Calculated properties

compound  symmetry  case  functional  result
CsLaTe2  R-3m, No. 166  -  AMSET without the carriers' screening of phonons (r²SCAN's bands fitted to HSE06's, with spin-orbit coupling)  mobility of holes at 600 K by AMSET 6 cm²/(V s); peak power factor with holes at 600 K by AMSET 2.2 μW/(cm K²); Seebeck coefficient with 10¹⁹ holes per cm³ at 600 K by AMSET 340 μV/K; peak figure of merit with holes at 600 K for an assumed lattice 0.12; mobility of holes at 600 K by AMSET along the second-best axis 9 cm²/(V s); rate at which polar phonons scatter holes in the pure crystal at 600 K 374.9 per ps
Al4SnSb2Se  I-42m  -  AMSET without the carriers' screening of phonons (r²SCAN's bands fitted to HSE06's, with spin-orbit coupling)  mobility of holes at 600 K by AMSET 43 cm²/(V s); peak power factor with holes at 600 K by AMSET 35.9 μW/(cm K²); Seebeck coefficient with 10¹⁹ holes per cm³ at 600 K by AMSET 435 μV/K; peak figure of merit with holes at 600 K for an assumed lattice 0.97; mobility of holes at 600 K by AMSET along the second-best axis 40 cm²/(V s); rate at which polar phonons scatter holes in the pure crystal at 600 K 47.0 per ps
Ba3AlP3  Cmce, No. 64  temperature: 600, bands: hse06, carriers: holes, doping: 19  AMSET without the carriers' screening of phonons (r²SCAN's bands fitted to HSE06's, with spin-orbit coupling)  mobility of holes at 600 K by AMSET 3 cm²/(V s); mobility of holes at 600 K by AMSET along the second-best axis 4 cm²/(V s); share of polar phonons in the pure crystal's scattering of holes at 600 K 97 %; rate at which polar phonons scatter holes in the pure crystal at 600 K 364.8 per ps; mobility with 10¹⁹ holes per cm³ at 600 K by AMSET 3 cm²/(V s); conductivity with 10¹⁹ holes per cm³ at 600 K by AMSET 5 S/cm
Bi2OSe2  P4/nmm, No. 129  temperature: 600, carriers: holes, doping: 19  AMSET, without screening, in r²SCAN with spin-orbit coupling  mobility of holes at 600 K by AMSET 46 cm²/(V s); Seebeck coefficient with 10¹⁹ holes per cm³ at 600 K by AMSET 254 μV/K; peak power factor with holes at 600 K by AMSET 14.2 μW/(cm K²)
2H-indium monoselenide  P6_3/mmc, No. 194  -  AMSET without the carriers' screening of phonons (r²SCAN's bands fitted to HSE06's, with spin-orbit coupling)  mobility of holes at 600 K by AMSET 39 cm²/(V s); peak power factor with holes at 600 K by AMSET 7.9 μW/(cm K²); Seebeck coefficient with 10¹⁹ holes per cm³ at 600 K by AMSET 324 μV/K; peak figure of merit with holes at 600 K for an assumed lattice 0.39; mobility of holes at 600 K by AMSET along the second-best axis 10 cm²/(V s); rate at which polar phonons scatter holes in the pure crystal at 600 K 115.0 per ps
Sr3GeBr2  Immm  -  AMSET without the carriers' screening of phonons (r²SCAN's bands fitted to HSE06's, with spin-orbit coupling)  mobility of holes at 600 K by AMSET 9 cm²/(V s); peak power factor with holes at 600 K by AMSET 5.3 μW/(cm K²); Seebeck coefficient with 10¹⁹ holes per cm³ at 600 K by AMSET 366 μV/K; peak figure of merit with holes at 600 K for an assumed lattice 0.22; mobility of holes at 600 K by AMSET along the second-best axis 2 cm²/(V s); rate at which polar phonons scatter holes in the pure crystal at 600 K 332.8 per ps
Cd2Zn2TeS3  C2  -  AMSET without the carriers' screening of phonons (r²SCAN's bands fitted to HSE06's, with spin-orbit coupling)  mobility of holes at 600 K by AMSET 10 cm²/(V s); peak power factor with holes at 600 K by AMSET 7.9 μW/(cm K²); Seebeck coefficient with 10¹⁹ holes per cm³ at 600 K by AMSET 407 μV/K; peak figure of merit with holes at 600 K for an assumed lattice 0.35; mobility of holes at 600 K by AMSET along the second-best axis 10 cm²/(V s); rate at which polar phonons scatter holes in the pure crystal at 600 K 177.7 per ps
chalcopyrite silver indium sulfide  I-42d, No. 122  -  AMSET without the carriers' screening of phonons (r²SCAN's bands fitted to HSE06's, with spin-orbit coupling)  mobility of holes at 600 K by AMSET 9 cm²/(V s); peak power factor with holes at 600 K by AMSET 10.9 μW/(cm K²); Seebeck coefficient with 10¹⁹ holes per cm³ at 600 K by AMSET 441 μV/K; peak figure of merit with holes at 600 K for an assumed lattice 0.43; mobility of holes at 600 K by AMSET along the second-best axis 8 cm²/(V s); rate at which polar phonons scatter holes in the pure crystal at 600 K 170.3 per ps